According to HSE06-D3(BJ)//r²SCAN+rVV10, the reaction Y* + 3 F* → Y vacancy + YF3(g) at a top Y atom (originally bonded to 3 O and 3 F) on Y2O3(111) (bixbyite, Ia-3, fluorinated surface, 3.1 F/nm²) (1.94 nm^2 surface supercell) (remark: not checked against measurements) has a desorption energy of the etch product of 8.54 eV.